Formula & Case & Functional & Remark & Result \\
\hline
ZrO₂ (polar orthorhombic Pca2₁) doped with Zn on 9.38% of the cation sublattice and charge-balanced by vacancies on 4.69% of O sites & σ = 0, Zr₂₉Zn₃O₆₁ SQS (one configuration), monodomain, direction 1 = longest axis, direction 3 = +P defined from the fluorite structure & PBEsol & not checked against measurements & elastic modulus C11 315 GPa; elastic modulus C22 325 GPa; elastic modulus C33 336 GPa; elastic modulus C23 132 GPa; elastic modulus C13 117 GPa; elastic modulus C12 133 GPa \\
3 Sb atoms clustered on an α-cristobalite SiO₂(101) surface having 4.9 single surface hydroxyls (one OH per Si) per nm² & putative global minimum, unreacted with the surface & rev-vdW-DF2 & the same calculation in r2SCAN+rVV10 missed its lab check; the flat form isn't level & cluster binding energy per atom vs. separated adatoms on the surface (positive = bound) 1.86 eV; detachment energy of one atom to an isolated adatom 2.27 eV; E_b = (E_slab + n E_atom − E_cluster/slab)/n 2.05 eV \\
the gas-phase reaction Rh(C2H4)2(acac) → Rh(C2H4)(acac) + C2H4 & acac: acetylacetonate & r2SCAN+rVV10//PBE0-D3(BJ) & not checked against measurements & Δ_rH(298 K) 194.2 kJ/mol \\
splitting of SiI₂N(CH₃)₂* into N(CH₃)₂* and SiI₂* on the TaSi₂(101̄2) surface with silicon as the outermost layer & - & harmonic transition-state theory on rev-vdW-DF2 & this method missed its lab check on barriers & log10 k_fwd (s⁻¹) at 200 °C 7.4; log10 k_fwd (s⁻¹) at 300 °C 8.4; log10 k_fwd (s⁻¹) at 400 °C 9.1; log10 of the site-normalized backward rate constant in s⁻¹ at unit coverages, 300 °C 8.1 \\
gas-phase reaction Co(MeCp)(chd) → Co(chd) + MeCp & chd: 1,3-cyclohexadiene & ωB97M-V//PBE0-D3(BJ) & not checked against measurements; unsure, as CCSD(T) disagrees; a ground state's spin is unsure & DH_298 (bond dissociation enthalpy) 406.7 kJ/mol; ΔG (298 K, 1 bar) 339 kJ/mol; ΔG (500 K, 1 bar) 293 kJ/mol; ΔG (700 K, 1 bar) 247 kJ/mol \\
benzene adsorbed on bare β-Mo2N(001) & associative (non-dissociative) adsorption at 0.69 nm⁻² & rev-vdW-DF2 & the surface is metastable, as it has a lower form & shortest C_ads–Mo_surf bond distance 2.25 Å \\
rutile-type TiO₂ with 1 substitutional Mg on the Ti sublattice and 1 vacancy on the O sublattice per 8-formula-unit cell & lowest-energy configuration found, (110) film epitaxially strained to IrO₂, space group Cm & DD-PBE0 on r2SCAN+rVV10 geometries & not checked against measurements; for one orientation of the dopants & theoretical bandgap 3.7 eV \\
gas-phase reaction SiH3(NsBu2) + HF → SiH3F + HNsBu2 & - & transition-state theory on PBE0-D3(BJ) & not checked against measurements; the barrier from the reactants' complex may be much higher & log10(k_obs/s⁻¹) under pseudo-first-order conditions, 100 Pa co-reactant, 200 °C 1.0; log10(k_obs/s⁻¹) under pseudo-first-order conditions, 100 Pa co-reactant, 300 °C 1.1; log10(k_obs/s⁻¹) under pseudo-first-order conditions, 100 Pa co-reactant, 400 °C 1.2 \\
InP & defect pair of a Cd atom occupying an In lattice site and an O atom occupying a P lattice site (CdIn–OP), charge 0, C3v symmetry, local vibrational mode: the 2nd highest of 2, in a phonon gap & RPBE at r2SCAN's lattice & its lab check passed, but had no case like this; the structure may be metastable in r2SCAN & harmonic mode frequency ω (64-site supercell, Brillouin zone sampled at one point) 222 cm-1 \\
vacancy-compensated Al-doped HfO₂ in the antipolar Pbca structure, 6.25% Al on cation sites, 1.56% V_O on O sites & in-plane lattice fixed to the polar phase's (001) plane at -3% biaxial strain, most stable orientation of this phase, one Hf₃₀Al₂O₆₃ special quasirandom structure & r²SCAN & not checked against measurements & smallest pseudocubic lattice constant 4.860 Å; intermediate pseudocubic lattice constant 5.086 Å; longest pseudocubic lattice constant 5.241 Å \\
β-Si₃N₄ & Ir atom occupying a Si lattice site (IrSi), minimum-energy configuration at every charge state & r²SCAN & the supercell may bias an open shell's anisotropy; not checked against measurements & slope of the defect formation energy versus biaxial strain in the (001) plane (tensile positive) for charge state 0 -165 meV/%; dE_f/dε for uniaxial stress ∥ [100] (ε > 0 in tension, q = 0, min. over orientations) -180 meV/%; maximum ∂E_form/∂ε over orientations, uniaxial tension along [100] with lateral relaxation, charge state 0 31 meV/% \\
nitrided SiO2 on Si(001) & Si atom (bonded to 2 O at 1.62 to 1.64 Å and 2 Si at 2.33 Å; 0.7 Å into the Si from the interface) in a stack & PBEsol ΔSCF on HSE06 geometries & atoms' shifts narrowly missed their lab check; one small model of the interface; the frozen core made Si's shifts 12% too large in test molecules & Si 2p binding energy shift relative to the average inside the Si layer 1.56 eV; Si 2p binding energy shift without final-state screening, measured from the average line inside the silicon 0.86 eV; final-state contribution to the Si 2p core-level shift relative to the mean line inside the silicon 0.70 eV \\
rutile-structured TiO₂ with Ti-site co-substitution of 1 Be and 2 Sb per 8-f.u. supercell & most stable configuration found, fully relaxed cell, P1 symmetry, parent rutile axes a ≤ b, monodomain response at 0 K and fixed strain & LDA & the same calculation in r2SCAN+rVV10 missed its lab check; the rutile cell is partly reconstructed; the cell is polar, so this may be a frozen ferroelectric's response; undoped rutile TiO2 comes out much too soft & large-signal permittivity along b over ±1 MV/cm 37.1; induced polarization ΔP_b at 1 MV/cm (E ∥ b, polarity with the weaker response) 3.13 μC cm⁻²; dielectric energy density at 1 MV/cm applied in the less easily polarised sense of the b axis 1.54 J/cm³; field-induced polarization at 1 MV/cm along b in the softer sense 3.27 μC cm⁻²; energy storage density at 1 MV/cm along b, in the softer direction 1.64 J/cm³ \\
second transition state for H₂SO₄-assisted hydrolysis of the Si–N bond in the silicon nitride cluster model Si(NHSiH₃)₂F-NHSiH₃ in aqueous solution & 3 further explicit waters, etchant at 1 mol/L, its parts already together, associative path; at this point: H transfer & B3LYP-D4/C-PCM & - & internuclear distance of the scissile Si–N bond to the leaving group 1.854 Å; magnitude of the unstable-mode frequency 930 cm-1 \\
an O vacancy with added NH near the interface of amorphous SiO2 on amorphous InGaZnO4 & 1.3 Å into the amorphous InGaZnO4 from interface 1 & r²SCAN & one site in one model; the glass itself may hold the carrier; the passivant doesn't stay bonded at the defect; includes a wider rearrangement of the stack; the same calculation in HSE06 missed its lab check & (+3/0) charge transition level above the VBM of amorphous InGaZnO₄ 0.26 eV \\
amorphous InGaZnO₄ cooled from the melt at 3 K/ps & Zn atom (bonded to 4 O at 1.94 to 2.09 Å), quenched sample no. 7, free of defects & HSE06 on r2SCAN geometries & such values missed their lab check; a learned potential made the glass; the sign means little, as η is near 1 & C_Q(⁶⁷Zn) -18.2 MHz \\